DFT results

Compound  Space group  System  Functional  Remark  Result
half-Heusler YPdBi  -  N(Bi), at the allowed chemical potentials that minimize its formation energy  r2SCAN with HSE06 band edges  further charges may be stable  formation energy for EF in the middle of the band gap 4.10 eV
lanthanum iron aluminum germanide (La3FeAl3Ge2)  #189  (10-10) face, La-terminated, with Ge beneath  DFT (r2SCAN)  -  isotropic surface stress f (tensile positive) 0.5 N/m
Ca5Ge3O11  P-1  Ca vacancy, site 2i at 0.0 0.03 0.24  r2SCAN with HSE06 band edges  -  PL FWHM (300 K, electron capture, initial charge -1) 0.73 eV
h-BN  P63/mmc  Fe on B's site, in the growth that favours it most  r2SCAN+rVV10 with HSE06 band edges  -  defect formation energy at the valence band maximum (q = +2) 3.07 eV; defect formation energy at the valence band maximum (q = +1) 2.98 eV; defect formation energy at the valence band maximum (q = 0) 4.22 eV; defect formation energy at the valence band maximum (q = -1) 7.95 eV; defect formation energy at the valence band maximum (q = -2) 12.88 eV
AgCuGa2Te2Se2  #5  Mg(Ga), site 2b, x/a = 0, y/b = 0.27, z/c = 0.5  r2SCAN+rVV10 with HSE06 band edges  -  acceptor level (0/−) above Ev 0.04 eV; acceptor level (0/−) below Ec 1.15 eV
CsCl-type PdBe  -  (110) face, PdBe-terminated, with PdBe beneath  DFT (r2SCAN)  -  surface energy γ 1.79 J/m^2
barium indium phosphide (Ba3In2P4)  #15  H(i), at the allowed chemical potentials that minimize its formation energy  r2SCAN+rVV10 with HSE06 band edges  -  formation energy for EF in the middle of the band gap 0.84 eV
C  #227  B(C)–C(i) center  hybrid DFT (HSE06)  -  pairing energy (Fermi energy at the valence band edge, isolated defects minus complex) 2.84 eV; pairing energy (Fermi energy at mid-gap, isolated defects minus complex) 0.35 eV; pairing energy (Fermi energy at the conduction band edge, isolated defects minus complex) -0.54 eV; pairing energy (neutral pair from neutral constituents, isolated defects minus complex) 2.74 eV
K2U3O8(IO3)4  #2  (001) face, terminated by OI (out of O3I), with 2 O (out of O3I) and I beneath, from the bulk band edges  DFT (r2SCAN)  -  IP 5.76 eV
BiGaF6  R-3  (11-20) surface, ending in F over 2 F, from the bulk band edges  DFT (r2SCAN)  -  electron affinity χ 3.33 eV
TaMn2 intermetallic  #194  (10-11) face, TaMn-terminated, with Mn beneath and, on the other side, Ta-terminated, with 2 Mn beneath  DFT (r2SCAN)  -  surface energy γ̄ (mean of top and bottom surfaces) 2.66 J/m^2; mean tensile surface stress averaged over in-plane directions 0.7 N/m
periclase (MgO)  -  Sc(Mg)–Vac(Mg) center  PBE0  -  double donor level (2+/+) above Ev 0.41 eV; donor level (+/0) above Ev 0.75 eV; acceptor level (0/−) above Ev 1.12 eV
Pb4Zr3TiO12  P1  Gd on Pb's site, site 1a at 0 0 0  r2SCAN with HSE06 band edges  further charges may be stable  ZPL position for hole capture by a center of charge 0 3.21 eV; relaxation energy for hole capture in charge state 0 0.83 eV; ⟨ħω⟩ (h⁺ capture, initial q = 0) 71 meV; Huang–Rhys factor S (lower bound, hole capture, q = 0) 11.6; classical NMP hole-capture barrier (initial charge state 0) 1.71 eV; luminescence peak if a centre of charge 0 captures a hole radiatively 2.38 eV
CsBaB3O6  #150  Vac(B), 6g site at (0.2, 0.58, 0.71)  r2SCAN with HSE06 band edges  -  zero-phonon line for electron capture in charge state 0 3.08 eV; reorganization energy for electron capture by the q = 0 defect 1.76 eV; average phonon energy ⟨ħω⟩ for electron trapping at a defect of charge 0 65 meV; classical CC-diagram barrier to nonradiative electron trapping by a defect of charge 0 0.25 eV; free-to-bound emission peak (radiative electron capture, initial q = 0) 1.32 eV; PL FWHM (300 K, electron capture, initial charge 0) 0.86 eV
NiRuF6  R-3  (01-12) surface, ending in half a plane of F over 2 F, NiRu, 2 F, 2 F and 2 F  r2SCAN+U  -  m_loc of the uppermost Ni sites 1.72 μB; m_loc of the uppermost Ru sites 1.07 μB
IrAs0.75P2.25  #204  chemically disordered alloy  hybrid DFT (HSE06)  -  P-valley conduction band energy relative to the VBM 0.98 eV; H-valley conduction band energy relative to the VBM 1.09 eV